crystal, system, method, remark, molecular adsorption energy (negative if bound) [eV]
bare TiN(100), "MoF6 adsorbed on a full inhibitor layer of butanethiol (bound by BuSH → C4H9S* + ½ H2; 5.6 per nm²), less one molecule per cell,, 1.78 nm² cell", r2SCAN+rVV10, "not checked against measurements; it binds more strongly between the inhibitors; the adsorbed precursor is ionized, so this holds only at about one per cell; the reference layer relaxed to a lower form", -1.12
"model native oxide of Cu: Cu2O(100), bridging OH coverage 5.6 per nm²", "acetic acid adsorbed, 1.43 nm² cell", rev-vdW-DF2//r2SCAN+rVV10, not checked against measurements, -0.79
bare Pt(111), "bis(tert-butylimido)bis(dimethylamido)molybdenum adsorbed, 1.07 nm² cell", optB88-vdW//r2SCAN+rVV10, not checked against measurements; its electronic state is in doubt, -3.12
amorphous InGaZnO4 with 6.9 OH per nm², "bis(ethylcyclopentadienyl)ruthenium adsorbed on a full inhibitor layer of butanethiol (bound by BuSH + OH* → C4H9S* + H2O; 5.2 per nm²), less one molecule per cell,, 1.16 nm² cell", r2SCAN+rVV10, not checked against measurements; one patch of a glass that a learned potential made; the slab has a lower form, -0.70